Simulation summary

inverse perovskite LiSrH3 [Pm-3m], element: H, temperature: 600, vacancies: 2 by PET-MAD corrected by r2SCAN, by classical dynamics → log10 H self-diffusivity (or upper limit) in MD simulations with a DFT-corrected force field at T = 600 K and 2% H-site vacancy concentration -6.39 cm²/s, base-10 logarithm of the partial ionic conductivity of hydrogen at 600 K with 2% of H sites unoccupied (value or upper bound) -1.04 log₁₀ of S/cm, activation energy of hydrogen self-diffusion with 2% vacancies on the hydrogen sublattice from molecular dynamics with a DFT-corrected interatomic potential 0.35 eV
MgNi3B2 [P6222] by r²SCAN → volume 10 Å³/atom
silicon disulfide (SiS2) [Pmna] by r²SCAN → heat of formation -0.7 eV atom⁻¹ [experiment: SiS2 (Ibam): formation enthalpy = -0.8658 eV/atom (298 K)]
Ba2PtH [P-3m1] by r2SCAN+rVV10 → volume 29 Å³/atom
silicon (111) surface at +3% applied strain with CH3 grafted on two-thirds of the sites and SiH3 on the rest by LDA (remark: counted from the hydrogen-terminated face) → surface stress change -0.0848 N/m
gallium antimonate (GaSbO4) [P2/c] by r²SCAN → hydrogenic donor binding energy 24.71 meV, effective Bohr radius of a hydrogenic donor 23.4 Å, total (electronic + ionic) dielectric constant ε0 for screening of a point charge 12.4
Li11Rh7Pt4Ga22 [C2/m] by r²SCAN → total magnetic moment per atom 0.0 μB per atom
La2SeS2 [Pnma] by r²SCAN → total magnetic moment per atom 0.0 μB per atom